O-back-bonded Si dangling bond (two Si neighbours plus one O) near SiO₂ on Si(001), model 3, 0.7 Å into the Si from interface 2, total charge 0, reaction: Si• + H2 → Si-H + H; r2SCAN (remark: one path at one site in one model; the same calculation in HSE06 missed its lab check); reaction energy from separated reactants to separated products 1.30 eV
AsGaIn≡As• defect near the interface of Al₂O₃ on As-ended In₀.₅Ga₀.₅As(001), 1.4 Å into the In0.5Ga0.5As from interface 2, the lower As-terminated (001) face of In0.5Ga0.5As against Al2O3, total charge 0, reaction: As• + H2 → As-H + H; HSE06 (remark: one path at one site in one model; the dangling bond's spin starts on another atom; not checked against measurements); reaction energy from separated reactants to separated products 1.56 eV